First-principles data

r²SCAN+rVV10 gives amorphous In71Zn29 oxide (remark: a learned potential made the glass) a mass density of 6.618 g/cm^3, a Young's modulus (Y) of 104.067 GPa, an average cation coordination number of 5.245, a mean bond length of 2.119 Å and a formation energy per atom of -1.717 eV atom⁻¹.

r²SCAN predicts that amorphous CoFeScB (atomic ratio Co:Fe:Sc:B = 45:28:5:22) (remark: a learned potential made the glass) has a mass density of 7.46 g/cm^3.

r²SCAN+rVV10 predicts that amorphous GeSbSe (atomic ratio Ge:Sb:Se = 32:27:41) (remark: a learned potential made the glass) has a mass density of 5.17 g/cm^3.

r²SCAN+rVV10 gives amorphous Al30.8Si7.7O61.5 (remark: a learned potential made the glass) a mass density of 3.02 g/cm^3.

r²SCAN+rVV10 gives amorphous GeAsTeSe (atomic ratio Ge:As:Te:Se = 20:28:24:28) (remark: a learned potential made the glass) a mass density of 4.808 g/cm^3, a Young's modulus (Y) of 18.989 GPa, a mean coordination number ⟨r⟩ of 2.697, a mean bond length of 2.511 Å and a formation energy per atom of -0.013 eV atom⁻¹.

r²SCAN+rVV10 gives amorphous Al24.4Y15.6O60 (remark: a learned potential made the glass) a mass density of 4.034 g/cm^3, a Young's modulus (Y) of 121.858 GPa, an average cation coordination number of 5.229, a mean bond length of 2.045 Å and a formation energy per atom of -3.483 eV atom⁻¹.

r²SCAN+rVV10 gives amorphous InSbSeS (atomic ratio In:Sb:Se:S = 9:27:54:10) (remark: a learned potential made the glass) a mass density of 5.05 g/cm^3.

r²SCAN+rVV10 gives amorphous Si25.7Zr7.7O66.7 (remark: a learned potential made the glass) a mass density of 2.885 g/cm^3, a Young's modulus (Y) of 70.556 GPa, an average cation coordination number of 4.350, a mean bond length of 1.746 Å and a formation energy per atom of -3.097 eV atom⁻¹.

r²SCAN+rVV10 gives amorphous Al61Hf39 oxide (remark: a learned potential made the glass) a mass density of 6.095 g/cm^3, a Young's modulus (Y) of 157.567 GPa, an average cation coordination number of 5.282, a mean bond length of 1.946 Å and a formation energy per atom of -3.431 eV atom⁻¹.

r²SCAN predicts that amorphous FeCoB (atomic ratio Fe:Co:B = 42:25:33) (remark: a learned potential made the glass) has a mass density of 7.39 g/cm^3.

r²SCAN+rVV10 predicts that amorphous Ta18.8Ga13.6O67.5 (remark: a learned potential made the glass) has a mass density of 6.71 g/cm^3.

r²SCAN+rVV10 gives amorphous Si22.5Li11.6Y6O59.8 (remark: a learned potential made the glass) a mass density of 2.948 g/cm^3, a Young's modulus (Y) of 77.700 GPa, an average cation coordination number of 4.343, a mean bond length of 1.873 Å and a formation energy per atom of -3.018 eV atom⁻¹.

r²SCAN+rVV10 predicts that amorphous Si38.6Mg3.8O10.4N47.2 (remark: a learned potential made the glass) has a mass density of 2.95 g/cm^3.

r²SCAN+rVV10 gives amorphous Hf28.4Sc4.5Mg1.7O65.3 (remark: a learned potential made the glass) a mass density of 8.70 g/cm^3.

r²SCAN+rVV10 predicts that amorphous In12Zn10.5Sn8.9Si7.4O61.2 (remark: a learned potential made the glass) has a mass density of 5.571 g/cm^3, a Young's modulus (Y) of 99.122 GPa, an average cation coordination number of 5.004, a mean bond length of 2.016 Å and a formation energy per atom of -1.976 eV atom⁻¹.

r²SCAN+rVV10 predicts that amorphous Ge47S32Se21 (remark: a learned potential made the glass) has a mass density of 3.99 g/cm^3.

r²SCAN gives amorphous Fe56B24Y20 (remark: a learned potential made the glass) a mass density of 6.07 g/cm^3.

a learned potential predicts that amorphous Si29.9La4.7Al1.8O51.5N12.1 has a mass density of 3.026 g/cm^3, a total atomic number density of 71.778 atoms/nm³ and an average cation coordination number of 4.358.

r²SCAN gives amorphous Fe55Ni22B12W11 (remark: a learned potential made the glass) a mass density of 9.526 g/cm^3, a mean coordination number ⟨r⟩ of 12.295, a mean bond length of 2.530 Å and a formation energy per atom of 0.109 eV atom⁻¹.

r²SCAN+rVV10 gives amorphous SbSe (atomic ratio Sb:Se = 48:52) (remark: a learned potential made the glass) a mass density of 5.353 g/cm^3, a Young's modulus (Y) of 21.222 GPa, a mean coordination number ⟨r⟩ of 2.624, a mean bond length of 2.686 Å and a formation energy per atom of -0.139 eV atom⁻¹.

r²SCAN predicts that amorphous ZrSi (atomic ratio Zr:Si = 73:27) (remark: a learned potential made the glass) has a mass density of 5.98 g/cm^3.

r²SCAN+rVV10 predicts that amorphous SbTeS (atomic ratio Sb:Te:S = 59:12:29) (remark: a learned potential made the glass) has a mass density of 5.23 g/cm^3.

r²SCAN+rVV10 predicts that amorphous Al25.6Y14.4O60 (remark: a learned potential made the glass) has a mass density of 3.961 g/cm^3, a Young's modulus (Y) of 121.603 GPa, an average cation coordination number of 5.129, a mean bond length of 2.026 Å and a formation energy per atom of -3.458 eV atom⁻¹.

r²SCAN+rVV10 predicts that amorphous Zr30Ge1.7Hf1.7O66.7 (remark: a learned potential made the glass) has a mass density of 5.69 g/cm^3.